Calculated properties

According to HISS, the Cuᵢ–B_Si center in α-quartz SiO₂ (spin magnetic moments of 1 and 0 μB in charge states -1 and -2, respectively, metastable in charge state -1) (remark: it has rearranged away from the named sites; one charge is never the lowest (negative U); such values missed their lab check) has an emission FWHM at 0 K for electron capture in charge state -1 of 0.55 eV and an emission bandwidth at 0 K for hole capture by a center of charge -2 of 0.53 eV.